Computed values

formula	functional	result
junction between Si₁₋ₓSnₓ (x = 0.125) and Si₁₋ₓGeₓ (x = 0.5), pseudomorphic on Si₀.₅Ge₀.₅(001)	HSE06 with spin–orbit coupling	conduction band offset Ec(Si₀.₅Ge₀.₅) − Ec(Si₀.₈₇₅Sn₀.₁₂₅) 0.162 eV; valence band offset Ev(Si₀.₈₇₅Sn₀.₁₂₅) − Ev(Si₀.₅Ge₀.₅) -0.037 eV; theoretical bandgap of Si₀.₈₇₅Sn₀.₁₂₅ 0.844 eV; theoretical bandgap of Si₀.₅Ge₀.₅ 0.968 eV
TiAl(101) coating on FeB-structured TiB(101)	r2SCAN+rVV10	work of separation (WoS) 3.69 J/m²; Wad (capped at 2γ_metal) 3.69 J/m²; contact angle (CA) 37 °; interlayer distance at the interface 1.68 angstrom